DFT results

optB88-vdW gives S2Te2WZr [P-6m2] an E_form of -0.7 eV atom⁻¹.
DFT-PBE predicts that Bi2Ga2GeSe7 [P-3m1] (remark: doubtful: it includes the strain energy of another functional's geometry) has an E_form of -0.3 eV atom⁻¹.
SevenNet-0 (machine-learned potential) gives W8CoPtSi2 [P422] an E_form of -0.1 eV atom⁻¹.
SevenNet-0+D3(BJ) (machine-learned potential) predicts that CdZnO2 [P3m1] has an E_form of -1.2 eV atom⁻¹.